cubic Mo3Si [#223], osmium at the molybdenum position (Os_{Mo}) by PBEsol on r2SCAN geometries (remark: not checked against measurements) => heat of solution of osmium (references: bulk Os and bulk Mo) 0.94 eV
RuSi [Pm-3m], interstitial Na by optB86b-vdW on r2SCAN geometries (remark: not checked against measurements; it pushes an atom of Si off its site) => dissolution energy of Na, referenced to bulk Na 7.10 eV
tetragonal Ru2Al3 [#139], one S atom captured by the Ru monovacancy, S with 4 Ru and 5 Al neighbors, one Al leaving its site to form the antisite Al_Ru, incl. vacancy formation, μ_S from H2S consumed and H2 released, μ_Ru from pure Ru by DFT (r2SCAN) (remark: not checked against measurements) => solution energy without ZPE correction 1.86 eV, heat of solution with zero-point correction 1.79 eV
hexagonal TiB2 [#191], gallium at the titanium position (Ga_{Ti}) by DFT (r2SCAN) (remark: not checked against measurements; may not be converged with the cell's size) => heat of solution of gallium (references: bulk Ga and bulk Ti) 5.62 eV